Computed values

Ag$_{2}$SrGeS$_{4}$ (I222, #23)
functional: r2SCAN meta-GGA
u$_{rms}$(Ge) along a at 298 K: 0.092 Å
RMS atomic displacement (Ge, b axis, 298 K): 0.101 Å
rms displacement of Ge along c at 298 K: 0.101 Å
u$_{rms}$(S) along a at 298 K: 0.108 Å
RMS atomic displacement (S, b axis, 298 K): 0.114 Å
rms displacement of S along c at 298 K: 0.123 Å

ScFeCo2C (P4/mmm)
functional: r2SCAN + SOC
orbital magnetic moment of cobalt with spins along c: 0.022 μB
Fe orbital moment for magnetization along the a axis: 0.027 μB

IrCoMnW (Pmmm, #47)
functional: r2SCAN + SOC
W orbital moment for magnetization along the b axis: -0.023 μB
Ir orbital moment for magnetization along the b axis: 0.027 μB
orbital magnetic moment of tungsten with spins along c: -0.026 μB

AuScY (Pnma, #62), Mössbauer hyperfine parameters of 197Au
functional: r2SCAN meta-GGA
QS(Au): 2.96 mm/s
electric field gradient V$_{zz}$ at Au: 26.3 ×10²¹ V/m²
asymmetry parameter η of the Au EFG tensor: 0.62

Ba2CaBi2 (Cmc21)
functional: r2SCAN + SOC
remark: The undoped crystal's own electrons and holes change the coefficient by 10 μV/K or more up to 10¹⁸ per cm³ at 900 K, and the second set's often at heavier doping and lower temperature too. Those values hang on the gap, and on giving electrons and holes the same relaxation time. r2SCAN usually makes a gap too narrow. HSE06 gives these bands a gap of 0.95 eV
thermopower S (undoped, c direction, 600 K): -53 μV/K

GaPt$_{2}$Sc$_{2}$ (C2/c, #15)
functional: r2SCAN meta-GGA
electric field gradient V$_{zz}$ at Pt: 34.5 ×10²¹ V/m²
asymmetry parameter η of the Pt EFG tensor: 0.67

AuRuLa$_{4}$ (C2/c, #15)
functional: r2SCAN meta-GGA
electric field gradient V$_{zz}$ at Ru: 11.3 ×10²¹ V/m²
asymmetry parameter η of the Ru EFG tensor: 0.50
magnitude of the Ru quadrupole coupling constant: 125 MHz
highest-frequency Ru NQR line: 36.0 MHz
electric field gradient V$_{zz}$ at Au: 19.5 ×10²¹ V/m²
asymmetry parameter η of the Au EFG tensor: 0.58

GaZrPt$_{2}$ (P6$_{3}$/mmc, #194)
functional: r2SCAN meta-GGA
electric field gradient V$_{zz}$ at Pt: -13.2 ×10²¹ V/m²
asymmetry parameter η of the Pt EFG tensor: 0.00

AuK$_{4}$RbP$_{2}$ (P6$_{3}$/mmc, #194)
functional: r2SCAN+rVV10
magnitude of the Au quadrupole coupling constant: 861 MHz
highest-frequency Au NQR line: 430 MHz

amorphous 30.2Ga$_{2}$O$_{3}$–28.6Bi$_{2}$O$_{3}$–41.3TeO$_{2}$ (mol%)
functional: r2SCAN meta-GGA
remark: a learned potential made the glass
zero-frequency dielectric constant: 21.703

LuGG garnet, Mg-for-Ga substitution (MgGa), Wyckoff site 16a, (x, y, z) = (0, 0, 0), atomic chemical potentials minimizing the defect formation energy
functional: r2SCAN with HSE06 band edges
remark: further charges may be stable
defect formation enthalpy with the Fermi energy at midgap: 0.28 eV

Mg3RhIr2In3 (P-62m)
functional: r2SCAN meta-GGA
electric field gradient V$_{zz}$ at Ir: -1.02 ×10²¹ V/m²
asymmetry parameter η of the Ir EFG tensor: 0.00

Ni2RhZn (Cmmm)
functional: r2SCAN + SOC
MAE density: 0.0034 MJ/m³
magnetocrystalline anisotropy energy: 0.0003 meV per magnetic atom

cubic Rb$_{2}$SnCl$_{6}$(110)/cubic Ca$_{3}$BiN(110)
functional: r2SCAN+rVV10
interface dipole (ID): 2.73 eV

La2Pt6Si (P-3m1)
functional: r2SCAN meta-GGA
electric field gradient V$_{zz}$ at La: 0.79 ×10²¹ V/m²
magnitude of the La quadrupole coupling constant: 3.92 MHz
highest-frequency La NQR line: 0.840 MHz
electric field gradient V$_{zz}$ at Pt: -20.2 ×10²¹ V/m²
asymmetry parameter η of the Pt EFG tensor: 0.50

Ba3CaRh2O9 (P-3m1)
functional: r2SCAN meta-GGA
spin wave stiffness parameter D$_{sw}$: 170 meV Å²
micromagnetic exchange constant: 1.3 pJ/m

CuRhCoNb (F$\bar{4}$3m, #216)
functional: r2SCAN + SOC
orbital magnetic moment of rhodium with spins along c: 0.021 μB
Rh orbital moment for magnetization along the a axis: 0.017 μB

Au$_{3}$CuF$_{9}$ (C222$_{1}$, #20)
functional: r2SCAN shifted to the HSE06 gap
direct contribution to the absorption coefficient at 589 nm: 4.0 per μm

Bi$_{2}$FeZr$_{3}$Sc$_{3}$ (P$\bar{6}$2m, #189)
functional: r2SCAN meta-GGA
magnetic Curie temperature: 412 K
magnon bandwidth W: 256 meV

manganese diboride (Pmmn, #59)
functional: r2SCAN + SOC
μ$_{orb}$ of Mn (spins ∥ [310]): 0.002 μB
Mn orbital moment for magnetization along [−0.77 1 0]: 0.005 μB

21H-SiC (P3m1), holes
functional: r2SCAN + SOC
Seebeck coefficient S at T = 900 K and doping concentration 1e+18 cm⁻³: 756 μV/K
Seebeck coefficient S at T = 900 K and doping concentration 1e+19 cm⁻³: 558 μV/K
Seebeck coefficient S at T = 900 K and doping concentration 1e+20 cm⁻³: 360 μV/K
Seebeck coefficient S at T = 900 K and doping concentration 1e+21 cm⁻³: 171 μV/K

C$_{8}$H$_{20}$AuClN$_{4}$O$_{2}$ (C2/c, #15), Mössbauer hyperfine parameters of 197Au
functional: r2SCAN+rVV10
QS(Au): -10.60 mm/s
electric field gradient V$_{zz}$ at Au: -99.9 ×10²¹ V/m²
asymmetry parameter η of the Au EFG tensor: 0.05

Tb$_{3}$WO$_{9}$B (P6$_{3}$, #173), W self-interstitial (W$_{\mathrm{i}}$)
functional: r2SCAN with HSE06 band edges
remark: further charges may be stable
emission bandwidth at room temperature for electron capture by a center of charge +5: 0.73 eV

TcCa$_{2}$K$_{3}$O$_{6}$ (C2/m, #12)
functional: r2SCAN shifted to the HSE06 gap
refractive index at 589 nm: 1.28
direct contribution to the absorption coefficient at 589 nm: 9.2 per μm